Ti4AlGeN2 in P-6m2 was studied in r2SCAN meta-GGA, where its lattice constant a equals 2.995 Å, its lattice constant c equals 13.27 Å, its density equals 5.142 g/cm³, its mean distance to the nearest neighbour equals 2.252 Å and its shortest distance between two atoms equals 2.077 Å.